Calculated properties

We ran HSEsol on V3Cu in Cmmm (at 10 GPa) and found that its computed bandgap energy is 0.00 eV.

When Cd<sub>4</sub>S<sub>2</sub>SeTe in R3m is calculated with r2SCAN meta-GGA, the computed bandgap energy is 0.34 eV.

We ran vdW-DF-C09 on RbHgScF<sub>6</sub> in P312 (+1.2% uniaxial strain along [11-20]) and found that its computed bandgap energy is 3.64 eV.

When Rb2CaMgF6 in Fm-3m (at 1.5 GPa) is calculated with HSE06 hybrid DFT, the computed bandgap energy is 9.25 eV.

We ran LDA+U on Sc2CuAgSn2S6 in Cm (+2% uniaxial strain along [100]) and found that its computed bandgap energy is 0.87 eV.

When Hf2Sn in I4/mcm (on the lattice of Hf2Ge) is calculated with HSE06 hybrid DFT, the computed bandgap energy is 0.00 eV.

We ran WC on ScRuRhGa in F-43m and found that its computed bandgap energy is 0.00 eV.

We ran HSE06 hybrid DFT on Hf<sub>8</sub>Ga<sub>2</sub>SiGe in P422 and found that its computed bandgap energy is 0.00 eV.

We ran r2SCAN+D3(BJ)-ATM on RbAgBr<sub>2</sub> in P4/nmm and found that its computed bandgap energy is 2.31 eV.

When Ta<sub>2</sub>NbVN<sub>4</sub> in Pmm2 is calculated with HSE06 hybrid DFT, the computed bandgap energy is 0.00 eV.

When Rh2LiSi2 in P4/mbm (on the lattice of Rh2PdSi2) is calculated with HISS, the computed bandgap energy is 0.00 eV.

When YPd<sub>2</sub>Al in P6<sub>3</sub>/mmc (+3.38% shear strain between [11-20] and [1-100]) is calculated with HSE06 hybrid DFT, the computed bandgap energy is 0.00 eV.